Computed values

compound	case	method	remark	d_O-Ga [Å]	substrate–adsorbate bond distance d(O–Ta) [Å]	H···A hydrogen-bond length (accepted from O) [Å]
OH-terminated β-Ga2O3(010) with 5.8 terminal and 5.8 bridging hydroxyls per nm²	surface O atom (bonded to Ga, and to Ta of the adsorbate; accepting an H bond from O; 0.4 Å below the adsorbate-free surface's top heavy atom) beside the adsorbed product of the step O-H* + Ta(NMe2)5 → O-Ta(NMe2)4* + HNMe2, adsorbed at an areal density of 0.73/nm²	r2SCAN+rVV10	the product may have lower forms	1.86	1.94	1.78